clean Ge(100)-p(2×2) surface with asymmetric dimers, Cl atom (in Cl3Zr; bonded to Zr, and to Ge of the surface) of the adsorbed product of the step ZrCl4 → ZrCl3* + Cl*, surface coverage 0.78 nm⁻² by r2SCAN+rVV10 (remark: the product may have lower forms) → bond length Cl-Zr 2.72 Å, bond length Cl-Ge (to the surface) 2.38 Å, height above the adsorbate-free surface's top heavy atom 1.6 Å